First-principles data

Within DFT (r2SCAN), PdPbF6 (R-3) (-2% biaxial strain in the (0001) plane) is found to have a computed smallest direct gap of 2.271 eV.
tetragonal Cu3Sc3SiSe8 (P-4) ((001) in-plane biaxial strain of -3.6%) was studied in DFT-PBEsol, where its computed smallest direct gap equals 1.348 eV.
Within PBEsol+U, monoclinic PbSn2ZnS4 (Cm) (+3% equibiaxial strain in (100), other strain components zero) is found to have a computed smallest direct gap of 1.405 eV.
tetragonal GeSi3 (I-42d) was studied in DFT (LDA), where its computed smallest direct gap equals 0.503 eV.
Within hybrid DFT (HSE06), monoclinic NaLiZrSe3 (C2/m) is found to have a computed smallest direct gap of 2.126 eV.
Within LC-ωPBE, orthorhombic Ga2BP3 (Cmc2_1) (+1.5% [010] uniaxial strain) is found to have a computed smallest direct gap of 6.698 eV.
Ba2Se3 (I41md) was studied in SOGGA, where its computed smallest direct gap equals 0.571 eV.
Within DSH, orthorhombic NaH2I (Pmmn) is found to have a computed smallest direct gap of 7.184 eV.
orthorhombic lanthanum yttriate (Pnma) (under 6 GPa) was studied in B3LYP, where its computed smallest direct gap equals 6.688 eV.
Within DD-RSH-CAM, tetragonal Al5As4Sb (I-4m2) (-1% [001] uniaxial strain) is found to have a computed smallest direct gap of 1.903 eV.
Li2CdGeS2Se2 (C2) was studied in DD-PBE0, where its computed smallest direct gap equals 3.133 eV.
orthorhombic La2In2O2Se3S (Pmc2_1) was studied in DFT (LDA), where its computed smallest direct gap equals 0.908 eV.